Computed values

evGW0@r²SCAN run on orthorhombic VSc2AsO8 (Amm2), under biaxial strain of +0.75% in the (001) plane finished: computed energy band gap = 6.3 eV